First-principles data

bare (010) surface of NiSi (space group Pnma, b < a and b < c), surface Ni atom (bonded to 3 Si, and to O of the adsorbate; level with the adsorbate-free surface's top heavy atom; one of 2 alike) beside reacted O3 (split into O (on Si) and 2 × O (on Ni and Si)), adsorbate coverage of 0.89 per nm² by r²SCAN+rVV10 (remark: the thin slab distorts; the surface is metastable, as it has a lower form; other products may be lower) → Ni-Si bond length (min) 2.22 Å, max. Ni-Si bond distance 2.26 Å, bond length between surface Ni and adsorbate O 1.94 Å